DFT results

compound, symmetry, system, functional, remark, result
Hf3 S8 Te2 Zr2, "P-3m1, trigonal", "substitutional chlorine on the sulfur site (site 1 of 4), on 1 of 32 sublattice sites", HSE06+D3(BJ), -, substitution energy 0.2 eV
Ga1 Mg1 Pd1 Rh1, "F-43m, cubic", "neutral missing rhodium atom, vs. pure elements, 32 atoms/cell", PET-MAD-S 1.6 (machine-learned potential), -, formation energy 1.0 eV
(11-20)-oriented Ba1 O2 Sr1 surface, "P-6m2, hexagonal", film thickness 5.5 Å, DFT (PBEsol), -, electron affinity 1.3 eV
In2 Mg6 Rh1, "P31m, trigonal", "neutral rhodium on the indium site, vs. pure elements, 54 atoms/cell", DFT (r2SCAN), -, formation energy -0.3 eV
Al1 As3 Ga5 N3, "P3m1, trigonal", -, hybrid DFT (HSE06), -, density of states within about 0.4 eV of the Fermi level 0.051 states/eV per atom
(110)-oriented Ag4 Cu1 In1 surface, "P4/mmm, tetragonal", film thickness 4.2 Å, MACE-MPA-0 (machine-learned potential), -, surface energy 0.7 J/m²
KBr3, P-1, "(010) surface, 12.3 Å film", DFT (r2SCAN), -, ionization potential 6.6 eV
Ti6Ga2O, Fm-3m, "(111) surface, 9.3 Å film", MACE-MPA-0 (machine-learned potential), -, surface energy 2.1 J/m²
Ba2 Ca1 O4 Sr1, "P4/mmm, tetragonal", -, SevenNet-0 (machine-learned potential), -, elastic Debye temperature 338.8 K
VB3, C2/m, "(001) surface, 11.0 Å film", r²SCAN+rVV10, -, surface energy 4.0 J/m²
Li2MnBr4, Cmmm, "Se substituting for Br (5-fold site), 1 in 16", r²SCAN+rVV10, -, net spin moment of the cell 19 μB; largest spin moment on one atom 4.592 μB
zinc-blende GaP, F-43m, "V substituting for Ga, 1 in 27", DFT (PBEsol), -, substitution energy 1.2 eV
Al3 Ga1 Sb4, "Cc, monoclinic", "substitutional titanium on the aluminum site (site 1 of 3), on 1 of 12 sublattice sites", DFT (r2SCAN), -, lattice constant a 8.730 Å; lattice constant b 17.45 Å; lattice constant c 7.582 Å; mean distance from the doped site to its 4 nearest neighbours 2.733 Å; change in volume per atom 0.680 %
N6 Sc1 Zr5, "C2/m, monoclinic", -, DFT (LDA), -, density of states within about 0.4 eV of the Fermi level 0.286 states/eV per atom
Mg1 Pb2 S4 Sn1, "P-1, triclinic", "neutral missing lead atom, calculated in a cell of 32 atoms", DFT (r2SCAN), -, mean outward shift of the defect site's first shell of neighbours 0.067 Å; largest shift of a host atom 0.386 Å
Mn2Fe2Co, Fmmm, "(010) surface, 5.9 Å film", SOGGA, doubtful, net magnetic moment 1.1 μB per atom